Task: estimate the PBEsol on r2SCAN+rVV10 geometries result for a free-standing (101) slab of polar orthorhombic (Pca21) HfO2 with 8 cation layers (polar c axis, 1 NH substituting for O per face in a 36 Å² surface cell) (remark: not checked against measurements; includes the effect of the field from its faces' net charge; the bare film is only metastable; it may have no barrier to the lower form; only metastable).
Answer: reaction energy relative to the bare film per O replaced by NH, with NH3 consumed and H2O released (negative if favorable) 0.816 eV

Task: estimate the r2SCAN on r2SCAN+rVV10 geometries result for a free-standing (011) slab of polar orthorhombic (Pca21) Hf0.5Zr0.5O2 with 8 cation layers (each surface loses 1 O per 37 Å² cell and gains 2 F per atom lost, polar direction c, Hf and Zr ordered in alternate layers, face polarities refer to the film as cut) (remark: not checked against measurements; the film left that phase as it relaxed, and what it became depends on the search; the bare film is only metastable).
Answer: ΔE per O → 2 F exchange vs. the bare slab (HF in, H2O out, negative if favorable) -3.108 eV

Q: What does r2SCAN+rVV10 give for a free-standing (101) slab of polar orthorhombic (Pca21) ZrO2 with 6 cation layers (polarization along c, 1 OH⁻ adsorbed on the positive surface and 1 H⁺ on the negative surface per 37 Å² cell) (remark: not checked against measurements; the bare film is only metastable)?
A: The ΔE per surface charge pair added by H2O uptake, vs. the bare slab (negative if favorable) is -3.028 eV.